* MoCoGe (Pnma): N12 V/N 13 Å³ per atom
* Ta2CN (P-3m1): DFT (PBEsol) V/N 11 Å³ per atom